DFT results

With r2SCAN+D3(BJ), we obtain for In3Te4 (space group R-3m, rhombohedral) (+1% isotropic strain within the (0001) plane) a cell volume per atom of 31.3 Å^3/atom. With PET-MAD-S 1.6 (machine-learned potential), we obtain for AlRuTi6C4 (space group P-6m2, hexagonal) a bulk modulus B of 183 GPa. Calculations on calcium dioxide (space group Pa-3, cubic) with hybrid DFT (HSE06) yield a cell volume per atom of 13.3 Å^3/atom. Calculations on CuTi2Ge (space group P4/mmm, tetragonal) with DFT (PBEsol) yield a ΔHf of -0.42 eV/atom. With DFT-LDA, we obtain for Sc2SbAsSe6 (space group Pm, monoclinic) a cell volume per atom of 24.3 Å^3/atom. With DFT (PBEsol), we obtain for Ni9Mo2Ti (space group Fmmm, orthorhombic) (remark: without LO-TO splitting) an ω_max(Γ) of 282 cm^-1. Calculations on barium hexafluoronickelate(IV) (space group R-3m, rhombohedral) (uniaxial [1-100] strain of +1%) with DFT (r2SCAN) yield a strain energy of 0.295 meV atom⁻¹ and a stress along the uniaxial loading direction (positive for tension) of 0.668 GPa. With PET-OMAD-S (machine-learned potential), we obtain for Zn2CdS3 (space group P3m1, trigonal) (+0.8% isotropic strain within the (11-20) plane) a lattice thermal conductivity (κxx + κyy + κzz)/3 at room temperature of 11.06 W m⁻¹ K⁻¹, a lattice thermal conductivity κ⊥ (normal to c) at room temperature of 11.99 W m⁻¹ K⁻¹, a κL along the c axis at room temperature of 9.209 W m⁻¹ K⁻¹ and an average lattice thermal conductivity of the isotopically pure crystal at room temperature of 11.67 W m⁻¹ K⁻¹. Calculations on Rh2BaGe2 (space group I4/mmm, tetragonal) with hybrid DFT (HSE06) yield a N(E) within ~0.2 eV of EF of 0.200 states/eV per atom. With DFT (PBEsol), we obtain for Mo4RuNb (space group Cmmm, orthorhombic) a N(E) within ~0.2 eV of EF of 0.868 states/eV per atom, a polycrystalline shear modulus in the Voigt-Reuss-Hill approximation of 109.7 GPa, a VRH-averaged elastic modulus E of 289.5 GPa, an orientationally averaged unscreened plasma frequency of 6.305 eV, a direction-averaged ρλ of 7.110 10⁻¹⁶ Ω m² and a Poisson's ratio from the Hill-averaged bulk and shear moduli of 0.320. Calculations on orthorhombic CuGeO3 (space group Pmma) with HLE17 (remark: not the ground state) yield a net magnetization of 0.20 μB per atom. Calculations on Au2Rb3CsHCl (space group Pm, monoclinic) with MS2 (remark: doubtful: it includes the strain energy of another functional's geometry) yield a ΔE_mix vs. P2/m Cs4Au2HCl and P2/m Rb4Au2HCl of 1.322 meV atom⁻¹. Calculations on HgTe (space group F-43m) (-2.4% biaxial strain in the (001) plane) with rVV10 yield a strain energy of 3.858 meV atom⁻¹ and a mean biaxial stress (tension positive) of -0.716 GPa. Calculations on Sn2CGe (space group P63mc, hexagonal) (-1.2% isotropic strain within the (10-10) plane) with PET-OMat-S (machine-learned potential) yield a strain energy of 2.442 meV atom⁻¹ and a mean biaxial stress (tension positive) of -1.385 GPa. Calculations on Al4InP3As2 (space group Imm2, orthorhombic) (-3.6% isotropic strain within the (001) plane) with DD-r2SCANH yield a calculated minimum direct energy gap of 2.634 eV. With HSE12s, we obtain for orthorhombic nickel monogermanide (-3% isotropic strain within the (001) plane) (remark: doubtful) a strain energy of 21.53 meV atom⁻¹. With DFT (r2SCAN), we obtain for NiCuSi4 (space group R-3m, rhombohedral) a lowest optical-branch frequency at the BZ center (negative for an imaginary mode) of 87.19 cm^-1. Calculations on ZnRbP (space group P63/mmc, hexagonal) with RPA@r2SCAN yield a ΔHf of -0.55 eV/atom. Calculations on HgSr3F8 (space group Pm-3m, cubic) with DFT (PBEsol) yield a hole effective mass mh* harmonically averaged over directions of 2.592 m0, a polycrystalline shear modulus in the Voigt-Reuss-Hill approximation of 27.12 GPa, a VRH-averaged elastic modulus E of 73.09 GPa, a highest zone-center phonon frequency of the computed cell of 350.5 cm^-1, a ΔE_mix vs. Fm-3m SrF2 and Fm-3m HgF2 of 7.686 meV atom⁻¹ and a Poisson's ratio from the Hill-averaged bulk and shear moduli of 0.347. Calculations on B2AsSb (space group P-4m2, tetragonal) (applied [100]–[001] shear of +1.5%) with DSH yield a calculated minimum direct energy gap of 1.395 eV. With SCAN, we obtain for SnAlNaTe4 (space group I-4, tetragonal) a ΔHf of -0.48 eV/atom. With hybrid DFT (HSE06), we obtain for Zn3HgCdS5 (space group R3m, rhombohedral) (remark: without LO-TO splitting) an ω_max(Γ) of 338 cm^-1. Calculations on HgCd4Te5 (space group I-4m2, tetragonal) with Stillinger-Weber (force field) yield a cell volume per atom of 33.9 Å^3/atom. With DFT (r2SCAN), we obtain for AlIr3Ti2 (space group P4/mmm, tetragonal) an elastic modulus C33 of 381.0 GPa, an elastic modulus C44 of 103.7 GPa, a Poisson's ratio from the Hill-averaged bulk and shear moduli of 0.300, an isotropic aggregate VP of 5.443 km s⁻¹, a polycrystalline shear wave velocity of 2.910 km s⁻¹ and a Debye temperature from elastic constants of 397.8 K.